Q: What does DFT (r2SCAN) give for LaIrO (Cmcm)?
A: The mean atomic volume is 19.8 A^3/atom.

Q: What does r²SCAN, against HSE06's band edges give for interstitial K in MgPtMoO6 (P-421m)?
A: The EC − ED is 0.45 eV and the ionisation energy of the defect's deepest level with respect to the closer band edge is 0.45 eV.

Task: estimate the r²SCAN+rVV10 result for cubic InSCl (F-43m).
Answer: magnetic moment 0.00 μB per atom

Q: What does band alignment in G0W0 (on r²SCAN's bands) give for the (311) surface of Pb2TiO6 (Pbcn)?
A: The ionization energy (G0W0) is 8.57 eV and the EA (G0W0, most stable surface) is 6.59 eV.

Task: estimate the r²SCAN+U result for BiFeO2(O2) (P2/c).
Answer: largest local moment 3.75 Bohr magnetons, μ_0M_s 0.00 T and ferromagnetic stabilization energy relative to the lowest competing magnetic order -62.2 meV per magnetic atom

Task: estimate the HSE06 with spin-orbit coupling result for rhombohedral NaLiBi₂Te₂Se₂ (R-3m).
Answer: minimum direct gap minus fundamental gap from HSE06 with spin-orbit coupling 0.06 eV and SOC-induced band gap narrowing (HSE06) 0.84 eV

Q: What does DFT (r2SCAN) give for monoclinic Hf₁₆Ni₃₁HgAl₁₆ (Cm)?
A: The bulk modulus K is 170 GPa.

Task: estimate the DFT (r2SCAN) result for triclinic Sc₁₇Mo₃TcO₃₆ (P1).
Answer: signed distance to the hull of all other phases (positive above) 23 meV/atom